DFT results

Cl on O's site next to Mg on Zr's site in monoclinic ZrO2 in P21/c (in its lowest form at each charge) was studied in hybrid DFT (HSE06) (remark: the supercell may bias an open shell's anisotropy; unreliable, as a carrier is only weakly bound; not checked against measurements), where its lowest eigenvalue of the elastic dipole tensor in charge state -2, with the Fermi level at the VBM (positive for lattice expansion) equals 3.0 eV, its middle eigenvalue of the elastic dipole tensor, charge state -2, E$_F$ at the valence band maximum (positive for lattice expansion) equals 13.4 eV and its largest eigenvalue of the defect force-dipole tensor at charge -2, with the Fermi level at the valence band edge (positive when the defect expands the lattice) equals 18.0 eV.
Within hybrid DFT (HSE06), a beryllium substitutional on gallium adjacent to a gallium monovacancy in wurtzite GaN in P6$_3$mc (in its lowest form at each charge) (remark: the spin is unsure; not checked against measurements) is found to have a lowest eigenvalue of the elastic dipole tensor in charge state -1, with the Fermi level at the VBM (positive for lattice expansion) of -6.1 eV, a middle eigenvalue of the elastic dipole tensor, charge state -1, E$_F$ at the valence band maximum (positive for lattice expansion) of -4.1 eV and a largest eigenvalue of the defect force-dipole tensor at charge -1, with the Fermi level at the valence band edge (positive when the defect expands the lattice) of -2.5 eV.
Within DFT (r2SCAN), Sc on Hf's site next to Ta on Hf's site in HfO2 in Pca21 (in its lowest form at each charge) (remark: not checked against measurements) is found to have a lowest principal elastic dipole moment at charge 0 (positive sign: defect expands the lattice) of -4.8 eV, a P$_2$ (q = 0), elastic dipole tensor eigenvalue with P$_1$ ≤ P$_2$ ≤ P$_3$ (positive for expansion) of -4.0 eV and a P$_1$ in the 0 charge state (elastic dipole principal values ordered P$_1$ ≥ P$_2$ ≥ P$_3$, positive for dilatation of the crystal) of -2.7 eV.
Within hybrid DFT (HSE06), a zinc substitutional on scandium adjacent to a scandium monovacancy in cubic Sc$_2$O$_3$ in Ia-3 (in the lowest form on its migration path) (remark: the pair may not be bound; a rival form or path lies close; not checked against measurements) is found to have a lowest eigenvalue of the elastic dipole tensor in charge state -4, with the Fermi level at the VBM (positive for lattice expansion) of 11.9 eV, a middle eigenvalue of the elastic dipole tensor, charge state -4, E$_F$ at the valence band maximum (positive for lattice expansion) of 12.9 eV and a largest eigenvalue of the defect force-dipole tensor at charge -4, with the Fermi level at the valence band edge (positive when the defect expands the lattice) of 19.8 eV.
Hf on Si's site next to a vacancy of N in beta-Si3N4 in P63/m (in its lowest form at each charge) was studied in DD-r2SCAN (remark: the supercell may bias an open shell's anisotropy; not checked against measurements), where its lowest principal elastic dipole moment at charge 0 (positive sign: defect expands the lattice) equals 9.6 eV, its P$_2$ (q = 0), elastic dipole tensor eigenvalue with P$_1$ ≤ P$_2$ ≤ P$_3$ (positive for expansion) equals 11.3 eV and its P$_1$ in the 0 charge state (elastic dipole principal values ordered P$_1$ ≥ P$_2$ ≥ P$_3$, positive for dilatation of the crystal) equals 12.2 eV.
Within DD-r2SCAN, an iridium substitutional on germanium in rutile GeO$_2$ in P4$_2$/mnm (in its lowest form at each charge) (remark: not checked against measurements) is found to have a lowest eigenvalue of the elastic dipole tensor in charge state -1, with the Fermi level at the VBM (positive for lattice expansion) of 7.6 eV, a middle eigenvalue of the elastic dipole tensor, charge state -1, E$_F$ at the valence band maximum (positive for lattice expansion) of 13.4 eV and a largest eigenvalue of the defect force-dipole tensor at charge -1, with the Fermi level at the valence band edge (positive when the defect expands the lattice) of 17.6 eV.
A hafnium substitutional on lanthanum adjacent to an oxygen monovacancy in hexagonal La$_2$O$_3$ in P-3m1 (in its lowest form at each charge) was studied in DD-r2SCAN (remark: the supercell may bias an open shell's anisotropy; not checked against measurements), where its lowest eigenvalue of the elastic dipole tensor in charge state +2, with the Fermi level at the VBM (positive for lattice expansion) equals -13.8 eV, its middle eigenvalue of the elastic dipole tensor, charge state +2, E$_F$ at the valence band maximum (positive for lattice expansion) equals -13.7 eV and its largest eigenvalue of the defect force-dipole tensor at charge +2, with the Fermi level at the valence band edge (positive when the defect expands the lattice) equals -1.9 eV.
Within hybrid DFT (HSE06), an iron substitutional on gallium adjacent to a zirconium substitutional on gallium in monoclinic Ga$_2$O$_3$ (in its lowest form at each charge) (remark: the supercell may bias an open shell's anisotropy; not checked against measurements) is found to have a lowest principal elastic dipole moment at charge 0 (positive sign: defect expands the lattice) of 13.6 eV, a P$_2$ (q = 0), elastic dipole tensor eigenvalue with P$_1$ ≤ P$_2$ ≤ P$_3$ (positive for expansion) of 14.5 eV and a P$_1$ in the 0 charge state (elastic dipole principal values ordered P$_1$ ≥ P$_2$ ≥ P$_3$, positive for dilatation of the crystal) of 16.2 eV.
Within DFT (r2SCAN), Al on Si's site next to interstitial H in ZrSiO4 in I41/amd (in its lowest form at each charge) (remark: the pair may not be bound; not checked against measurements) is found to have a lowest eigenvalue of the elastic dipole tensor in charge state -2, with the Fermi level at the VBM (positive for lattice expansion) of 6.4 eV, a middle eigenvalue of the elastic dipole tensor, charge state -2, E$_F$ at the valence band maximum (positive for lattice expansion) of 10.2 eV and a largest eigenvalue of the defect force-dipole tensor at charge -2, with the Fermi level at the valence band edge (positive when the defect expands the lattice) of 26.8 eV.
Within DD-r2SCAN, Cl on O's site next to Ga on Al's site in alpha-Al2O3 in R-3c (in its lowest form at each charge) (remark: not checked against measurements) is found to have a lowest eigenvalue of the elastic dipole tensor in charge state +1, with the Fermi level at the VBM (positive for lattice expansion) of 15.8 eV, a middle eigenvalue of the elastic dipole tensor, charge state +1, E$_F$ at the valence band maximum (positive for lattice expansion) of 21.8 eV and a largest eigenvalue of the defect force-dipole tensor at charge +1, with the Fermi level at the valence band edge (positive when the defect expands the lattice) of 34.1 eV.
Within DD-r2SCAN, a magnesium substitutional on gallium adjacent to the hydrogen interstitial in zinc blende GaAs (in its lowest form at each charge) is found to have a lowest principal elastic dipole moment at charge 0 (positive sign: defect expands the lattice) of 5.8 eV, a P$_2$ (q = 0), elastic dipole tensor eigenvalue with P$_1$ ≤ P$_2$ ≤ P$_3$ (positive for expansion) of 8.4 eV and a P$_1$ in the 0 charge state (elastic dipole principal values ordered P$_1$ ≥ P$_2$ ≥ P$_3$, positive for dilatation of the crystal) of 8.4 eV.
Within DFT (r2SCAN), N on P's site next to a vacancy of Ga in zinc-blende GaP in F-43m (in its lowest form at each charge) (remark: not checked against measurements) is found to have a lowest eigenvalue of the elastic dipole tensor in charge state -2, with the Fermi level at the VBM (positive for lattice expansion) of -19.7 eV, a middle eigenvalue of the elastic dipole tensor, charge state -2, E$_F$ at the valence band maximum (positive for lattice expansion) of -13.9 eV and a largest eigenvalue of the defect force-dipole tensor at charge -2, with the Fermi level at the valence band edge (positive when the defect expands the lattice) of -6.2 eV.
Within hybrid DFT (HSE06), vanadium (V, which isn't a vacancy) on Si's site next to interstitial C in 4H-SiC in P63mc (in its lowest form at each charge) (remark: not checked against measurements) is found to have a lowest eigenvalue of the elastic dipole tensor in charge state -1, with the Fermi level at the VBM (positive for lattice expansion) of 11.4 eV, a middle eigenvalue of the elastic dipole tensor, charge state -1, E$_F$ at the valence band maximum (positive for lattice expansion) of 11.4 eV and a largest eigenvalue of the defect force-dipole tensor at charge -1, with the Fermi level at the valence band edge (positive when the defect expands the lattice) of 36.5 eV.
A sodium substitutional on cadmium adjacent to a cadmium monovacancy in sphalerite-type CdTe (in its lowest form at each charge) was studied in hybrid DFT (HSE06) (remark: not checked against measurements), where its lowest eigenvalue of the elastic dipole tensor in charge state -1, with the Fermi level at the VBM (positive for lattice expansion) equals -8.4 eV, its middle eigenvalue of the elastic dipole tensor, charge state -1, E$_F$ at the valence band maximum (positive for lattice expansion) equals -2.2 eV and its largest eigenvalue of the defect force-dipole tensor at charge -1, with the Fermi level at the valence band edge (positive when the defect expands the lattice) equals -0.9 eV.
In on Zn's site next to a vacancy of Se in zinc-blende ZnSe in F-43m (in its lowest form at each charge) was studied in hybrid DFT (HSE06) (remark: not checked against measurements), where its lowest eigenvalue of the elastic dipole tensor in charge state +1, with the Fermi level at the VBM (positive for lattice expansion) equals 1.2 eV, its middle eigenvalue of the elastic dipole tensor, charge state +1, E$_F$ at the valence band maximum (positive for lattice expansion) equals 3.6 eV and its largest eigenvalue of the defect force-dipole tensor at charge +1, with the Fermi level at the valence band edge (positive when the defect expands the lattice) equals 3.6 eV.
Within hybrid DFT (HSE06), a lanthanum substitutional on zirconium adjacent to an yttrium substitutional on hafnium in HfZrO$_4$ in Pc (an ordered alloy, in its lowest form at each charge) (remark: the pair may not be bound; not checked against measurements) is found to have a lowest eigenvalue of the elastic dipole tensor in charge state -2, with the Fermi level at the VBM (positive for lattice expansion) of 21.7 eV, a middle eigenvalue of the elastic dipole tensor, charge state -2, E$_F$ at the valence band maximum (positive for lattice expansion) of 28.6 eV and a largest eigenvalue of the defect force-dipole tensor at charge -2, with the Fermi level at the valence band edge (positive when the defect expands the lattice) of 39.1 eV.
Within DFT (r2SCAN), N on O's site next to Ti on In's site in bixbyite In2O3 in Ia-3 (in its lowest form at each charge) (remark: not checked against measurements) is found to have a lowest eigenvalue of the elastic dipole tensor in charge state +2, with the Fermi level at the VBM (positive for lattice expansion) of -5.6 eV, a middle eigenvalue of the elastic dipole tensor, charge state +2, E$_F$ at the valence band maximum (positive for lattice expansion) of -2.3 eV and a largest eigenvalue of the defect force-dipole tensor at charge +2, with the Fermi level at the valence band edge (positive when the defect expands the lattice) of 0.4 eV.
Substitutional aluminum adjacent to the hydrogen interstitial in diamond-cubic Ge in Fd-3m (in its lowest form at each charge) was studied in DFT (r2SCAN), where its lowest principal elastic dipole moment at charge 0 (positive sign: defect expands the lattice) equals 4.8 eV, its P$_2$ (q = 0), elastic dipole tensor eigenvalue with P$_1$ ≤ P$_2$ ≤ P$_3$ (positive for expansion) equals 4.9 eV and its P$_1$ in the 0 charge state (elastic dipole principal values ordered P$_1$ ≥ P$_2$ ≥ P$_3$, positive for dilatation of the crystal) equals 6.9 eV.
Within hybrid DFT (HSE06), an oxygen substitutional on fluorine adjacent to an oxygen substitutional on fluorine in fluorite CaF$_2$ (in its lowest form at each charge) (remark: the supercell may bias an open shell's anisotropy; not checked against measurements) is found to have a lowest eigenvalue of the elastic dipole tensor in charge state +1, with the Fermi level at the VBM (positive for lattice expansion) of 1.0 eV, a middle eigenvalue of the elastic dipole tensor, charge state +1, E$_F$ at the valence band maximum (positive for lattice expansion) of 4.1 eV and a largest eigenvalue of the defect force-dipole tensor at charge +1, with the Fermi level at the valence band edge (positive when the defect expands the lattice) of 7.1 eV.
A beryllium substitutional on indium adjacent to a nitrogen substitutional on phosphorus in cubic InP in F-43m (in its lowest form at each charge) was studied in DD-r2SCAN, where its lowest eigenvalue of the elastic dipole tensor in charge state +2, with the Fermi level at the VBM (positive for lattice expansion) equals 2.9 eV, its middle eigenvalue of the elastic dipole tensor, charge state +2, E$_F$ at the valence band maximum (positive for lattice expansion) equals 6.3 eV and its largest eigenvalue of the defect force-dipole tensor at charge +2, with the Fermi level at the valence band edge (positive when the defect expands the lattice) equals 10.7 eV.
Within DD-r2SCAN, the nitrogen interstitial in cuprite Cu$_2$O (in the lowest form on its migration path) (remark: a rival form or path lies close; the supercell may bias an open shell's anisotropy; not checked against measurements) is found to have a lowest eigenvalue of the elastic dipole tensor in charge state +1, with the Fermi level at the VBM (positive for lattice expansion) of 0.9 eV, a middle eigenvalue of the elastic dipole tensor, charge state +1, E$_F$ at the valence band maximum (positive for lattice expansion) of 1.4 eV and a largest eigenvalue of the defect force-dipole tensor at charge +1, with the Fermi level at the valence band edge (positive when the defect expands the lattice) of 3.6 eV.
The tin–vacancy pair in Au in Fm-3m (in the lowest form on its migration path) was studied in DFT-PBEsol (remark: a rival form or path lies close; this method missed its lab check), where its lowest eigenvalue of the elastic dipole tensor (positive for lattice expansion) equals -3.6 eV, its intermediate eigenvalue of the elastic dipole tensor (positive for lattice expansion) equals -2.9 eV and its maximum eigenvalue of the elastic dipole tensor P$_{ij}$ (positive = expansive) equals -2.8 eV.
Within hybrid DFT (HSE06), a tellurium substitutional on oxygen in wurtzite ZnO in P6$_3$mc (in its lowest form at each charge) (remark: not checked against measurements) is found to have a lowest eigenvalue of the elastic dipole tensor in charge state +1, with the Fermi level at the VBM (positive for lattice expansion) of 16.4 eV, a middle eigenvalue of the elastic dipole tensor, charge state +1, E$_F$ at the valence band maximum (positive for lattice expansion) of 22.5 eV and a largest eigenvalue of the defect force-dipole tensor at charge +1, with the Fermi level at the valence band edge (positive when the defect expands the lattice) of 22.5 eV.
Within DFT-PBEsol, the silver interstitial in hafnon (HfSiO$_4$) (in the lowest form on its migration path) (remark: a rival form or path lies close; the supercell may bias an open shell's anisotropy; not checked against measurements) is found to have a lowest principal elastic dipole moment at charge 0 (positive sign: defect expands the lattice) of 12.6 eV, a P$_2$ (q = 0), elastic dipole tensor eigenvalue with P$_1$ ≤ P$_2$ ≤ P$_3$ (positive for expansion) of 17.1 eV and a P$_1$ in the 0 charge state (elastic dipole principal values ordered P$_1$ ≥ P$_2$ ≥ P$_3$, positive for dilatation of the crystal) of 23.2 eV.